{"formula": "monoclinic MgSn5Te6", "sg": "C2/m", "xc": "MACE-MPA-0 (machine-learned potential)", "atomic volume [A^3/atom]": 31.9}
{"formula": "tetragonal Y2Ni3AlGe4", "sg": "P-4m2", "xc": "GGA-PBEsol", "lowest zone-center optical phonon frequency (negative if imaginary) [cm⁻¹]": 71.09}